Relaxed structures from a DFT study of Fe on Al's site at the Sb core of the 30° Shockley partial in AlSb (F-43m)

They can include metastable forms and reference structures, such as a clean host or a free molecule. Learned potentials proposed many of the starting structures, and made any amorphous part.

The defect in the dipole's cell (Al287FeSb288, net moment 3 μB), relaxed in r2SCAN:
576
Lattice="23.3494 -21.4254 1.0394 22.1577 21.4254 -0.9375 0 0 17.4789" pbc="T T T"
Sb 13.612 10.25 -0.397
Al 16.154 11.131 -0.26
Al 31.294 11.142 -0.336
Sb 18.731 6.684 -0.21
Sb 26.31 6.667 -0.179
Al 21.26 7.561 -0.176
Al 28.825 7.554 -0.24
Sb 21.227 10.234 -0.19
Sb 28.79 10.226 -0.245
Al 23.752 11.115 -0.187
Sb 16.182 13.813 -0.232
Al 18.721 14.697 -0.155
Al 26.265 14.672 -0.185
Sb 23.871 3.104 -0.091
Al 18.801 4.012 -0.138
Al 26.385 3.995 -0.118
Sb 23.748 13.789 -0.148
Sb 26.284 17.342 -0.099
Sb 18.79 17.374 -0.062
Al 23.998 0.432 0.04
Al 16.561 0.461 0.044
Al 21.328 18.28 -0.036
Sb 14.101 -0.477 0.119
Al 14.13 -3.157 0.286
Al 29.269 -3.119 0.255
Sb 31.912 -7.563 0.426
Sb 34.464 -3.909 0.418
Al 11.676 -6.846 0.496
Al 34.443 -6.613 0.527
Sb 11.695 -4.211 0.498
Sb 9.133 -7.628 0.632
Al 6.631 -3.194 0.722
Al 37.025 -3.064 0.912
Sb 6.764 -0.541 0.963
Al 4.314 0.455 1.092
Sb 44.899 -0.465 1.174
Al 42.399 0.449 1.238
Sb 4.635 3.117 1.343
Sb 37.195 -0.404 1.37
Al 7.217 3.935 1.463
Sb 7.258 6.64 1.529
Al 37.579 4.082 1.617
Sb 37.62 6.744 1.654
Al 9.797 7.541 1.713
Sb 12.441 3.088 1.84
Sb 35.072 3.259 1.809
Al 32.586 7.621 1.802
Sb 32.567 10.283 1.826
Al 12.344 11.172 1.764
Sb 10.34 -0.584 1.894
Sb 14.914 6.688 1.871
Sb 30.094 6.679 1.937
Sb 17.431 10.248 1.938
Al 27.531 11.113 1.949
Al 14.968 4.01 1.955
Al 30.159 4.002 2.004
Sb 22.527 6.67 2.018
Al 17.45 7.571 1.961
Al 25.048 7.555 2.007
Sb 25.013 10.228 1.995
Al 19.964 11.129 1.993
Sb 19.976 13.806 2.032
Sb 27.521 13.784 1.983
Al 22.503 14.695 2.048
Sb 32.741 -0.453 2.12
Sb 20.076 3.115 2.069
Sb 27.653 3.106 2.07
Al 22.599 3.997 2.082
Sb 22.556 17.371 2.142
Al 25.078 18.278 2.115
Sb 25.301 -0.461 2.219
Al 12.766 0.45 2.224
Al 20.232 0.446 2.241
Al 27.812 0.434 2.181
Sb 17.723 -0.447 2.286
Sb 20.405 -18.297 2.4
Al 22.927 -17.394 2.366
Sb 22.996 -14.718 2.447
Al 22.99 -6.689 2.45
Sb 22.927 -4.016 2.374
Al 17.87 -3.12 2.397
Al 25.449 -3.132 2.381
Al 17.973 -13.804 2.507
Al 25.526 -13.831 2.463
Sb 25.549 -11.152 2.489
Sb 17.976 -11.133 2.531
Al 28.083 -10.268 2.539
Al 20.494 -10.248 2.485
Sb 20.469 -7.575 2.463
Sb 28.074 -7.588 2.504
Al 15.416 -6.699 2.542
Sb 15.368 -4.024 2.486
Sb 30.564 -4.012 2.482
Al 33.09 -3.076 2.534
Al 30.605 -6.69 2.585
Al 10.362 -3.205 2.584
Al 35.055 0.72 2.619
Sb 33.167 -11.184 2.696
Al 12.933 -10.281 2.669
Sb 12.916 -7.617 2.7
Sb 35.715 -7.555 2.743
Al 7.871 -6.749 2.83
Sb 7.872 -4.086 2.885
Al 38.265 -6.7 2.982
Fe 8.175 0.481 2.98
Sb 38.324 -4.02 3.072
Al 40.886 -3.142 3.171
Sb 3.079 -0.467 3.254
Al 0.587 0.457 3.307
Sb 41.151 -0.473 3.403
Al 38.654 0.402 3.507
Sb 8.557 3.02 3.662
Sb 38.804 3.103 3.751
Sb 11.091 6.633 3.927
Al 36.366 7.614 3.859
Al 11.089 3.933 3.968
Al 33.869 4.18 4.005
Sb 33.829 6.82 3.993
Al 13.621 7.565 4.035
Sb 13.617 10.258 3.975
Al 31.307 11.144 4.03
Al 28.834 7.567 4.126
Sb 28.797 10.24 4.123
Al 16.155 11.142 4.112
Sb 16.174 13.825 4.142
Sb 16.255 3.117 4.18
Sb 31.426 3.107 4.176
Al 18.791 4.002 4.236
Al 26.387 3.996 4.248
Sb 18.726 6.677 4.162
Sb 26.32 6.671 4.188
Al 21.256 7.56 4.196
Sb 21.232 10.237 4.179
Al 23.757 11.126 4.183
Sb 23.766 13.805 4.22
Al 18.714 14.701 4.22
Al 26.287 14.701 4.182
Al 31.52 0.41 4.329
Sb 23.875 3.107 4.275
Sb 18.77 17.378 4.321
Sb 26.343 17.383 4.268
Al 21.306 18.282 4.34
Sb 21.533 -0.454 4.414
Sb 29.02 -0.462 4.412
Al 24.038 0.436 4.395
Al 16.387 0.452 4.432
Sb 24.172 -18.292 4.547
Al 21.657 -3.125 4.549
Sb 13.851 -0.461 4.532
Al 19.147 -17.398 4.6
Al 26.715 -17.399 4.566
Al 21.734 -13.824 4.638
Sb 24.258 -7.582 4.644
Al 19.207 -6.689 4.649
Sb 19.146 -4.017 4.578
Sb 26.73 -4.026 4.589
Al 29.256 -3.124 4.632
Sb 19.215 -14.719 4.675
Sb 26.788 -14.72 4.651
Al 29.33 -13.838 4.722
Sb 29.364 -11.151 4.736
Sb 21.751 -11.146 4.667
Al 16.719 -10.251 4.726
Al 24.276 -10.259 4.668
Sb 16.694 -7.581 4.711
Al 26.788 -6.701 4.674
Al 14.083 -3.129 4.656
Sb 14.212 -11.155 4.821
Sb 31.917 -7.558 4.794
Sb 11.566 -3.969 4.85
Sb 34.483 -3.906 4.782
Al 31.902 -10.254 4.854
Al 11.616 -6.671 4.857
Al 34.451 -6.612 4.893
Sb 9.127 -7.611 5
Al 6.694 -3.1 5.098
Sb 6.957 -0.403 5.179
Al 35.115 0.719 5.234
Al 37.066 -3.097 5.261
Al 4.431 0.452 5.408
Sb 44.82 -0.461 5.568
Al 42.322 0.451 5.644
Sb 37.43 -0.471 5.718
Sb 4.649 3.129 5.7
Al 7.213 4.012 5.769
Sb 7.255 6.693 5.874
Al 37.607 4.083 5.955
Sb 37.629 6.745 6.022
Sb 35.117 3.236 6.133
Al 9.802 7.555 6.073
Al 12.346 11.179 6.135
Sb 12.412 3.061 6.23
Sb 14.905 6.671 6.248
Al 32.58 7.631 6.204
Sb 32.565 10.291 6.207
Al 14.954 3.988 6.338
Al 30.149 4.007 6.341
Sb 30.089 6.684 6.306
Al 17.443 7.562 6.332
Sb 17.429 10.241 6.304
Al 27.53 11.113 6.318
Sb 20.083 3.115 6.436
Sb 27.645 3.107 6.44
Sb 22.53 6.671 6.385
Al 25.051 7.555 6.372
Sb 25.013 10.229 6.363
Al 19.963 11.125 6.361
Sb 19.981 13.802 6.397
Sb 27.514 13.785 6.356
Al 22.508 14.697 6.413
Sb 32.96 -0.392 6.473
Al 22.604 3.998 6.45
Sb 22.565 17.373 6.5
Al 25.087 18.288 6.468
Sb 17.749 -0.453 6.581
Sb 25.27 -0.465 6.61
Al 20.252 0.446 6.571
Al 27.77 0.433 6.582
Al 22.911 -17.389 6.738
Sb 22.923 -4.018 6.75
Al 17.871 -3.124 6.749
Sb 20.386 -18.295 6.774
Sb 22.989 -14.713 6.818
Al 25.519 -13.82 6.831
Sb 20.467 -7.575 6.839
Al 22.988 -6.691 6.823
Sb 15.369 -4.033 6.821
Sb 30.59 -3.989 6.846
Al 25.444 -3.134 6.755
Al 12.655 0.436 6.784
Al 17.979 -13.801 6.873
Sb 17.978 -11.131 6.904
Sb 25.55 -11.142 6.857
Al 28.085 -10.258 6.909
Al 20.495 -10.248 6.857
Sb 28.083 -7.576 6.873
Al 15.421 -6.706 6.894
Al 33.122 -3.041 6.891
Al 12.932 -10.282 7.001
Sb 12.916 -7.618 6.985
Al 30.618 -6.673 6.952
Sb 33.17 -11.175 7.064
Sb 35.712 -7.549 7.117
Al 7.86 -6.742 7.198
Al 10.369 -3.261 7.165
Sb 7.852 -4.072 7.277
Al 38.259 -6.693 7.364
Sb 38.305 -4.012 7.471
Al 7.971 0.496 7.528
Al 40.865 -3.131 7.555
Sb 3.107 -0.454 7.553
Al 0.615 0.462 7.63
Sb 10.351 -0.646 7.784
Sb 41.056 -0.455 7.826
Al 38.551 0.478 7.967
Sb 8.465 3.112 7.983
Sb 38.786 3.152 8.137
Al 36.363 7.619 8.224
Al 11.059 3.929 8.334
Al 33.869 4.057 8.348
Sb 11.069 6.629 8.298
Sb 33.854 6.729 8.35
Sb 13.613 10.253 8.344
Al 13.607 7.559 8.404
Al 31.29 11.149 8.397
Sb 16.282 3.117 8.549
Sb 31.392 3.134 8.534
Sb 18.733 6.685 8.531
Al 28.825 7.555 8.499
Sb 21.231 10.238 8.55
Sb 28.79 10.228 8.492
Al 16.156 11.133 8.479
Sb 16.183 13.815 8.508
Al 31.606 0.471 8.616
Sb 23.872 3.104 8.648
Al 18.805 4.013 8.603
Al 26.386 3.995 8.621
Sb 26.31 6.668 8.56
Al 21.262 7.564 8.565
Al 23.755 11.123 8.553
Sb 23.755 13.799 8.591
Al 18.722 14.699 8.584
Al 26.272 14.69 8.555
Sb 26.297 17.366 8.639
Sb 29.098 -0.452 8.746
Sb 18.789 17.376 8.678
Al 21.327 18.283 8.703
Sb 21.486 -0.454 8.792
Al 23.999 0.431 8.777
Al 16.567 0.458 8.777
Sb 24.176 -18.288 8.906
Al 26.715 -17.386 8.92
Sb 19.128 -4.013 8.948
Al 21.643 -3.125 8.919
Sb 14.109 -0.485 8.854
Al 19.146 -17.391 8.979
Sb 19.214 -14.713 9.048
Sb 26.787 -14.709 9.013
Al 21.733 -13.821 9.012
Sb 21.755 -11.144 9.038
Al 24.28 -10.256 9.04
Sb 24.265 -7.58 9.014
Al 19.194 -6.688 9.02
Al 26.795 -6.695 9.043
Sb 26.741 -4.018 8.957
Al 14.136 -3.166 9.022
Al 29.27 -3.119 8.994
Al 29.33 -13.833 9.091
Sb 29.363 -11.148 9.106
Al 16.707 -10.252 9.096
Sb 16.678 -7.58 9.082
Sb 14.19 -11.135 9.186
Al 31.901 -10.253 9.224
Sb 31.912 -7.558 9.166
Al 11.68 -6.86 9.222
Sb 11.703 -4.23 9.22
Sb 34.465 -3.906 9.158
Al 34.445 -6.61 9.267
Sb 9.129 -7.618 9.36
Al 6.639 -3.14 9.491
Al 37.027 -3.062 9.653
Sb 6.692 -0.45 9.664
Al 4.244 0.487 9.8
Sb 44.891 -0.462 9.917
Al 42.395 0.45 9.98
Sb 37.2 -0.403 10.113
Sb 4.609 3.144 10.074
Al 7.178 4.011 10.157
Sb 7.241 6.691 10.252
Al 37.58 4.083 10.357
Sb 37.62 6.746 10.394
Al 9.792 7.551 10.449
Sb 35.073 3.259 10.549
Al 32.586 7.62 10.537
Al 12.345 11.175 10.504
Sb 12.443 3.078 10.57
Sb 14.913 6.685 10.611
Sb 32.566 10.281 10.556
Sb 10.429 -0.663 10.714
Al 14.971 4.008 10.695
Al 30.159 4.001 10.742
Sb 30.094 6.678 10.675
Al 17.45 7.57 10.701
Al 25.048 7.555 10.746
Sb 17.43 10.247 10.677
Sb 25.013 10.228 10.734
Al 19.964 11.13 10.732
Al 27.531 11.113 10.687
Sb 27.52 13.784 10.72
Sb 20.079 3.114 10.809
Sb 27.653 3.105 10.809
Al 22.601 3.997 10.822
Sb 22.528 6.671 10.757
Sb 19.977 13.807 10.771
Al 22.505 14.697 10.787
Sb 32.743 -0.451 10.86
Al 27.811 0.432 10.92
Sb 22.558 17.373 10.88
Al 25.081 18.28 10.853
Sb 25.3 -0.462 10.958
Sb 17.731 -0.45 11.02
Al 12.817 0.448 10.973
Al 20.238 0.445 10.978
Sb 20.401 -18.295 11.139
Al 22.922 -17.389 11.105
Sb 22.926 -4.017 11.113
Al 17.875 -3.123 11.134
Al 25.449 -3.133 11.121
Sb 22.993 -14.714 11.188
Al 17.974 -13.803 11.247
Al 25.522 -13.824 11.203
Sb 25.548 -11.147 11.229
Al 20.494 -10.249 11.225
Sb 20.468 -7.575 11.203
Sb 28.073 -7.584 11.245
Al 22.99 -6.691 11.19
Sb 15.374 -4.031 11.221
Sb 30.564 -4.01 11.222
Sb 17.976 -11.132 11.271
Al 28.081 -10.262 11.281
Al 15.419 -6.706 11.278
Al 30.606 -6.688 11.326
Al 10.396 -3.279 11.334
Al 33.091 -3.075 11.274
Sb 33.167 -11.177 11.436
Al 12.935 -10.288 11.403
Sb 12.92 -7.627 11.43
Al 35.058 0.72 11.361
Sb 35.716 -7.553 11.483
Al 7.872 -6.754 11.566
Sb 7.882 -4.09 11.622
Al 38.266 -6.698 11.722
Al 8.16 0.458 11.737
Sb 38.325 -4.019 11.813
Al 40.888 -3.141 11.912
Sb 3.074 -0.464 11.99
Al 0.586 0.459 12.049
Sb 41.158 -0.473 12.15
Al 38.659 0.403 12.253
Sb 8.505 3.079 12.323
Sb 38.804 3.105 12.493
Al 36.365 7.616 12.6
Al 11.082 3.913 12.69
Al 33.869 4.182 12.744
Sb 11.077 6.617 12.662
Sb 33.827 6.822 12.731
Sb 13.612 10.251 12.714
Al 13.611 7.556 12.772
Al 31.309 11.133 12.764
Sb 16.258 3.115 12.919
Sb 31.426 3.108 12.915
Sb 18.725 6.676 12.901
Sb 26.319 6.669 12.927
Al 21.256 7.559 12.935
Al 28.833 7.564 12.865
Sb 21.23 10.235 12.918
Sb 28.797 10.235 12.86
Al 16.152 11.138 12.851
Al 23.756 11.123 12.923
Sb 16.173 13.822 12.882
Al 26.286 14.69 12.923
Sb 23.875 3.105 13.015
Al 18.793 4.002 12.975
Al 26.387 3.995 12.988
Sb 23.765 13.8 12.959
Al 18.714 14.7 12.959
Sb 26.34 17.369 13.003
Al 24.037 0.435 13.135
Al 31.52 0.411 13.069
Sb 18.773 17.377 13.061
Al 21.309 18.281 13.079
Sb 21.532 -0.455 13.154
Sb 29.019 -0.462 13.151
Al 16.412 0.45 13.172
Sb 24.167 -18.289 13.285
Al 19.148 -17.398 13.342
Al 26.705 -17.387 13.307
Sb 19.145 -4.018 13.319
Sb 26.73 -4.027 13.331
Al 21.657 -3.126 13.289
Sb 13.888 -0.47 13.274
Sb 19.215 -14.718 13.417
Sb 26.784 -14.711 13.393
Al 21.735 -13.824 13.382
Sb 21.751 -11.146 13.409
Al 24.277 -10.259 13.412
Sb 24.258 -7.583 13.386
Al 19.206 -6.69 13.389
Al 26.789 -6.703 13.418
Al 14.098 -3.141 13.396
Al 29.255 -3.124 13.372
Al 29.325 -13.83 13.468
Sb 29.362 -11.146 13.48
Al 16.718 -10.252 13.466
Sb 16.693 -7.582 13.452
Sb 31.917 -7.557 13.535
Sb 34.483 -3.905 13.522
Sb 14.21 -11.152 13.562
Al 31.902 -10.252 13.596
Al 11.627 -6.702 13.598
Al 34.451 -6.611 13.633
Sb 11.593 -4.01 13.598
Sb 9.132 -7.627 13.73
Al 6.705 -3.16 13.855
Al 37.066 -3.097 14.001
Sb 6.963 -0.479 13.972
Al 35.115 0.721 13.975
Al 4.445 0.451 14.125
Sb 44.838 -0.464 14.32
Al 42.334 0.45 14.393
Sb 4.644 3.122 14.432
Sb 37.429 -0.471 14.46
Al 7.205 3.988 14.514
Sb 7.255 6.673 14.61
Al 37.606 4.085 14.696
Sb 37.628 6.747 14.763
Al 9.799 7.546 14.813
Sb 35.116 3.238 14.873
Al 32.58 7.631 14.944
Sb 32.564 10.289 14.947
Al 12.344 11.175 14.874
Sb 12.404 3.055 14.961
Sb 14.901 6.668 14.985
Sb 30.088 6.684 15.045
Sb 17.427 10.239 15.043
Al 14.948 3.985 15.072
Al 30.148 4.008 15.081
Sb 22.529 6.669 15.124
Al 17.44 7.56 15.071
Al 25.05 7.551 15.111
Sb 25.011 10.223 15.102
Al 19.962 11.123 15.1
Al 27.529 11.104 15.057
Sb 19.98 13.8 15.136
Sb 27.514 13.772 15.096
Sb 32.96 -0.392 15.212
Sb 20.082 3.114 15.176
Sb 27.645 3.106 15.179
Al 22.603 3.996 15.19
Al 22.508 14.694 15.152
Sb 22.568 17.372 15.24
Al 25.094 18.278 15.206
Sb 17.753 -0.453 15.329
Al 20.255 0.445 15.314
Al 27.769 0.433 15.322
Sb 25.269 -0.465 15.35
Sb 20.39 -18.296 15.515
Al 22.915 -17.393 15.483
Sb 22.922 -4.018 15.49
Al 17.874 -3.125 15.492
Al 25.443 -3.134 15.495
Al 12.674 0.431 15.505
Sb 22.992 -14.716 15.561
Al 17.979 -13.8 15.614
Al 25.522 -13.823 15.579
Sb 17.977 -11.13 15.645
Sb 25.551 -11.145 15.601
Al 20.494 -10.247 15.598
Sb 20.466 -7.574 15.58
Sb 28.084 -7.581 15.617
Al 15.421 -6.706 15.637
Al 22.987 -6.692 15.564
Sb 15.373 -4.033 15.57
Sb 30.589 -3.99 15.586
Al 33.121 -3.041 15.631
Al 12.932 -10.283 15.747
Al 28.088 -10.265 15.658
Sb 12.917 -7.619 15.74
Al 30.618 -6.674 15.693
Sb 33.169 -11.182 15.803
Sb 35.711 -7.553 15.856
Al 7.87 -6.785 15.939
Al 10.378 -3.289 15.893
Sb 7.871 -4.132 16.014
Al 38.258 -6.695 16.103
Sb 38.305 -4.014 16.21
Al 40.865 -3.133 16.294
Sb 3.164 -0.467 16.301
Al 8.009 0.449 16.296
Al 0.653 0.453 16.382
Sb 10.389 -0.675 16.456
Sb 41.057 -0.456 16.566
Al 38.551 0.478 16.707
Sb 8.468 3.081 16.722
Sb 38.787 3.151 16.877
Sb 11.067 6.62 17.036
Al 36.362 7.62 16.966
Al 11.057 3.918 17.076
Al 33.867 4.059 17.088
Sb 33.853 6.731 17.092
Al 13.604 7.555 17.142
Sb 16.276 3.118 17.286
Sb 31.391 3.134 17.273
Al 31.605 0.471 17.356
Sb 21.486 -0.453 17.536
Sb 29.097 -0.452 17.485
Sb 24.188 -18.295 17.648
Al 19.148 -17.392 17.719
Al 26.73 -17.405 17.671
Sb 19.128 -4.012 17.691
Sb 26.741 -4.018 17.696
Al 21.643 -3.124 17.661
Sb 19.214 -14.714 17.788
Sb 26.796 -14.726 17.758
Al 29.343 -13.866 17.843
Al 21.734 -13.822 17.752
Sb 21.755 -11.145 17.778
Al 16.706 -10.251 17.837
Al 24.28 -10.257 17.781
Sb 16.677 -7.578 17.826
Sb 24.265 -7.58 17.754
Al 19.192 -6.687 17.761
Al 26.794 -6.695 17.783
Sb 29.368 -11.172 17.853
Sb 14.189 -11.134 17.932
Al 31.901 -10.26 17.964
